formula; symmetry; method; result; observed
orthorhombic Mn3V; Immm; r²SCAN; "ρ_calc 6.30 g cm⁻³; energy relative to competing phases 20 meV atom⁻¹; cohesion energy 3.69 eV per atom; D(EF) 0.65 per eV per atom"; -
trigonal InCaSi; P3m1; r²SCAN; "ρ_calc 4.04 g cm⁻³; energy relative to competing phases 149 meV atom⁻¹; cohesion energy 3.42 eV per atom; D(EF) 0.35 per eV per atom"; -
LaGdCuTiO6; Pc; r²SCAN+U; "ρ_calc 6.92 g cm⁻³; energy relative to competing phases 28 meV atom⁻¹"; -
triclinic Ta3AuO8; P-1; r²SCAN; "ρ_calc 8.50 g cm⁻³; cohesion energy 6.83 eV per atom"; -
monoclinic HgLi4P2; Cc; r²SCAN+rVV10; "ρ_calc 4.43 g cm⁻³; energy relative to competing phases 30 meV atom⁻¹; cohesion energy 2.64 eV per atom"; -
orthorhombic Ni12PrB6; Cmc21; r²SCAN; "ρ_calc 7.88 g cm⁻³; energy relative to competing phases -73 meV atom⁻¹; D(EF) 0.45 per eV per atom"; -
rock-salt TaC; Fm-3m; r²SCAN; "ρ_calc 14.43 g cm⁻³; energy relative to competing phases -30 meV atom⁻¹; cohesion energy 8.44 eV per atom; D(EF) 0.30 per eV per atom"; density 14.65 g/cm³ (cubic, single crystal, 298 K), cohesive energy 8.51 eV per atom (cubic, atomization energy from thermochemical data at 298 K)
tetragonal TaHfGe2As2; P4mm; GGA-PBEsol; "ρ_calc 10.49 g cm⁻³; energy relative to competing phases -14 meV atom⁻¹; D(EF) 0.22 per eV per atom"; -